Crystal; Symmetry; Theory; ΔEf [eV/atom]
HfFe₂Al; P4/mmm, tetragonal; PBEsol; -0.35